Calculated properties

[PBEsol+D3(BJ)+U] chalcopyrite AlCuS2 in I-42d, neutral Cu_Al defect, 32-atom supercell (remark: doubtful: the moment doesn't fit the electron count, so bands are partly filled on this k-mesh): net spin magnetic moment per cell = 0.589 μB, highest spin moment of any atom = 0.056 μB
[HSE06] tetragonal BaK3Se2Cl in P4/mmm, neutral V_Cl defect, 28-atom supercell (remark: doubtful): net spin magnetic moment per cell = 1 μB
[PBEsol] BaMnO3 in Pm-3m, neutral Ba vacancy, 40-atom cell: net spin magnetic moment per cell = 0.003 μB, highest spin moment of any atom = 2.005 μB
[PBE] orthorhombic SiC in Cmc21, In_Si defect (site 2 of 2), 25% In doping, +2% biaxial strain in the (11-20) plane (remark: doubtful): net spin magnetic moment per cell = 0.163 μB, highest spin moment of any atom = 0.072 μB
[PBE+D3(BJ)] trigonal SnZrS2Se2 in P3m1, As_S defect (next to 3 Sn), 1 of 8 replaced (remark: doubtful: the moment doesn't fit the electron count, so bands are partly filled on this k-mesh): net spin magnetic moment per cell = 0.894 μB, highest spin moment of any atom = 0.148 μB
[LDA] rhombohedral Al7P2As5 in R3m, neutral V_Al defect (site 4 of 7), 56-atom supercell (remark: doubtful: the moment doesn't fit the electron count, so bands are partly filled on this k-mesh): net spin magnetic moment per cell = 1.218 μB, highest spin moment of any atom = 0.445 μB
[revPBE+D3(BJ)] orthorhombic AlIn2N3 in Cmc21, neutral V_Al defect, 24-atom supercell: net spin magnetic moment per cell = 2.975 μB, highest spin moment of any atom = 0.722 μB
[PBE] sinoite (Si2N2O), F_O defect, 1 of 6 replaced: net spin magnetic moment per cell = 1 μB, highest spin moment of any atom = 0.151 μB
[PBE] As2Se3, I substituting for Se (site 1 of 3) in a sheet, 16.7% I (remark: doubtful): net spin magnetic moment per cell = 0.333 μB, highest spin moment of any atom = 0.105 μB
[PBE+D3(BJ)] trigonal ZrHf2Se6 in P-3m1, neutral V_Zr defect, 36-atom supercell (remark: doubtful: the moment doesn't fit the electron count, so bands are partly filled on this k-mesh): net spin magnetic moment per cell = 1.751 μB, highest spin moment of any atom = 0.182 μB
[PBE] tetragonal CeO2 in I4/mmm, N_O defect, (001)-oriented, in-plane biaxial strain of +1.6%, 1 of 16 sites doped: net spin magnetic moment per cell = 1 μB, highest spin moment of any atom = 0.465 μB
[PBEsol] orthorhombic ordered Hf0.5Zr0.5O2 in Pmn21, Sc_Zr defect, 1 of 4 replaced (remark: doubtful): net spin magnetic moment per cell = 0.111 μB, highest spin moment of any atom = 0.011 μB
[rSCAN] trigonal ordered In0.75Al0.25N in P3m1, C_N defect (site 3 of 4), 25% C substitution (remark: doubtful): net spin magnetic moment per cell = 0.235 μB, highest spin moment of any atom = 0.078 μB
[PBEsol] Si2GeO6 in C2, Sb substituting for Ge, 1 in 4: net spin magnetic moment per cell = 1 μB, highest spin moment of any atom = 0.160 μB
[PBE] trigonal ZrHfS2Se2 in P3m1, Cl_S defect (next to 3 Hf), (0001)-oriented, in-plane biaxial strain of +1%, 1 of 8 sites doped (remark: doubtful): net spin magnetic moment per cell = 0.000 μB, highest spin moment of any atom = 0.000 μB
[RPBE] tetragonal Sn2KCl5 in I4/mcm, In_Sn defect, 25% In substitution: net spin magnetic moment per cell = 1 μB, highest spin moment of any atom = 0.399 μB
[r2SCAN] monoclinic HfO2, W_Hf defect, 1 of 8 replaced: net spin magnetic moment per cell = 2 μB, highest spin moment of any atom = 0.892 μB
[PBEsol+U] cubic MnKF3, Sr_K defect, 1 of 8 replaced (remark: doubtful): net spin magnetic moment per cell = 0.317 μB, highest spin moment of any atom = 4.673 μB
[r2SCAN] monoclinic SiO2 in C2, N_O defect (site 5 of 5), 12.5% N substitution: net spin magnetic moment per cell = 1 μB
[r2SCAN] rhombohedral Sn2CdMgO6 in R3, Bi_Sn defect (site 1 of 2), 1 of 8 replaced: net spin magnetic moment per cell = 0.926 μB, highest spin moment of any atom = 0.137 μB
[PBEsol+U] 15R-ZnS in R3m, Bi_S defect (site 4 of 5), 1 of 20 replaced (remark: doubtful: the moment doesn't fit the electron count, so bands are partly filled on this k-mesh): net spin magnetic moment per cell = 0.559 μB, highest spin moment of any atom = 0.236 μB
[PBE] PbSrTi2O6 in P4mm, Sc substituting for Sr, 1 in 4 (remark: doubtful: the moment doesn't fit the electron count, so bands are partly filled on this k-mesh): net spin magnetic moment per cell = 0.555 μB, highest spin moment of any atom = 0.086 μB
[r2SCAN] orthorhombic Al2MgO4 in Imma, neutral Mg_Al defect (4-fold site), 28-atom supercell (remark: doubtful): net spin magnetic moment per cell = 0.996 μB
[mBJ] cubic OsCaSrH6 in F-43m, Co_Os defect, 1 of 4 replaced: net spin magnetic moment per cell = 1 μB, highest spin moment of any atom = 0.686 μB